DFT results

Compound	Space group	Method	Hill shear modulus [GPa]	VRH-averaged elastic modulus E [GPa]	Maximum phonon frequency at Γ (simulation cell) [cm-1]	Energy relative to the composition-weighted average of FrRbAg$_2$Te$_2$ and FrRbCu$_2$Te$_2$ in their P$\bar{3}$m1 forms [meV atom⁻¹]	Poisson's ratio (Voigt–Reuss–Hill average)	Longitudinal acoustic velocity (polycrystalline average) [km/s]
FrRbCuAgTe2	C2/m	PET-MAD-S 1.6 (machine-learned potential)	14.14	35.95	162.3	6.881	0.271	2.781